DFT results

polar o-phase (Pca21) HfO2 (100) film with 6 layers of metal ions and vacuum on both sides, La-doped in the second cation plane, 2 Hf replaced and 1 O removed per 1×2 cell of 51 Å², no adsorbates, polar axis c by r2SCAN+rVV10 (remark: not checked against measurements; includes a move of the O vacancy to the surface) → site-averaged lanthanum effective coordination number 7.1, mean distance from La to its bonded neighbours 2.430 Å, average Bader charge of La 2.15 e, shortest interatomic distance d(La–La) 4.81 Å, closest La-to-O-vacancy distance 3.76 Å, mean Δ(bond vector) far from dopants 0.07 Å